DFT results

[r2SCAN] tetragonal Ta1 W7 (P4/mmm): shear modulus = 147 GPa, Young's modulus = 381 GPa
[r2SCAN] delta-LiV2O5 (Cmcm): shear modulus = 23 GPa, Young's modulus = 63 GPa
[r2SCAN+rVV10] triclinic Cl28 Tl4 U1 Y7 (P1): shear modulus = 7 GPa, Young's modulus = 20 GPa
[r2SCAN] tetragonal Nb1 P1 Si1 (P4/nmm): shear modulus = 95 GPa, Young's modulus = 241 GPa
[r2SCAN] triclinic Lu1 Mo1 S24 Sc22 Se24 (P1): shear modulus = 31 GPa, Young's modulus = 78 GPa
[r2SCAN+rVV10] BeSnF4 (Pnma): shear modulus = 17 GPa, Young's modulus = 41 GPa
[PBEsol] trigonal Au2 Pt10 Zr3 (P3m1): shear modulus = 86 GPa, Young's modulus = 231 GPa
[PBEsol] trigonal Hf2 N3 Rb1 (P-3m1): shear modulus = 84 GPa, Young's modulus = 211 GPa
[r2SCAN] monoclinic Bi2 Ge1 Mo1 O8 (P2_1/m): shear modulus = 21 GPa, Young's modulus = 52 GPa
[r2SCAN+rVV10] cubic Ca1 Hg2 In1 (Fm-3m): shear modulus = 13 GPa, Young's modulus = 36 GPa
[r2SCAN] Pd3AsS5 (P212121): shear modulus = 34 GPa, Young's modulus = 86 GPa
[r2SCAN+U+rVV10] cubic Mo1 O4 Sn1 (P2_13): shear modulus = 22 GPa, Young's modulus = 53 GPa
[r2SCAN] hexagonal Ge3 Nb2 Zr3 (P6_3/mcm): shear modulus = 72 GPa, Young's modulus = 186 GPa
[r2SCAN] trigonal Al3 Fe1 Nb1 Sc1 (P-3m1): shear modulus = 88 GPa, Young's modulus = 213 GPa
[r2SCAN+rVV10] hexagonal Se1 Te1 W1 (P6_3mc): shear modulus = 36 GPa, Young's modulus = 86 GPa
[r2SCAN] monoclinic Au1 Hg1 In1 Pt3 (C2/m): shear modulus = 33 GPa, Young's modulus = 92 GPa
[LDA] tetragonal Ga1 O6 Sb1 Sn1 (P4_2nm): shear modulus = 101 GPa, Young's modulus = 262 GPa
[r2SCAN] orthorhombic S3 Sc1 Y1 (Pnma): shear modulus = 39 GPa, Young's modulus = 100 GPa
[r2SCAN+rVV10] tetragonal Ag1 Al1 Hg2 O4 (P-42_1c): shear modulus = 21 GPa, Young's modulus = 57 GPa
[r2SCAN] orthorhombic Ca3 O7 Sn2 (Cmc2_1): shear modulus = 71 GPa, Young's modulus = 183 GPa
[r2SCAN] orthorhombic Co1 O3 Sc1 (Ibca): shear modulus = 71 GPa, Young's modulus = 188 GPa
[r2SCAN] ZrAsP (P4/nmm): shear modulus = 51 GPa, Young's modulus = 135 GPa
[r2SCAN+U] tetragonal Mo3 O4 (I4_1/amd): shear modulus = 45 GPa, Young's modulus = 122 GPa
[r2SCAN] tetragonal Ge2 La4 N1 (I4/mmm): shear modulus = 33 GPa, Young's modulus = 86 GPa
[r2SCAN] monoclinic La1 O6 Rh3 (C2/m): shear modulus = 62 GPa, Young's modulus = 162 GPa
[r2SCAN+U] orthorhombic Ca1 O4 V2 (Fddd): shear modulus = 31 GPa, Young's modulus = 85 GPa
[r2SCAN+rVV10] rhombohedral O14 P2 Sb3 Sc1 (R-3m): shear modulus = 70 GPa, Young's modulus = 179 GPa
[r2SCAN] trigonal Ba2 Cr1 K1 O9 Ta2 (P-3m1): shear modulus = 116 GPa, Young's modulus = 286 GPa
[r2SCAN] trigonal Ag1 O6 Te1 V1 (P-31c): shear modulus = 28 GPa, Young's modulus = 75 GPa
[r2SCAN+rVV10] rhombohedral La7 O12 Sb1 (R-3): shear modulus = 40 GPa, Young's modulus = 108 GPa
[r2SCAN] rhombohedral In1 Te6 Zn5 (R3m): shear modulus = 22 GPa, Young's modulus = 57 GPa
[r2SCAN] cubic C3 Nb1 Sc3 (Pm-3m): shear modulus = 134 GPa, Young's modulus = 323 GPa